First-principles data

formula & symmetry & functional & total magnetic moment per atom [Bohr magnetons per atom] \\
\hline
sodium thallium cerium bromide (NaTl$_2$CeBr$_6$) & P2$_1$/c & r²SCAN+U & 0.10 \\
PbPuO4 & #57 & r²SCAN+U & 0.33 \\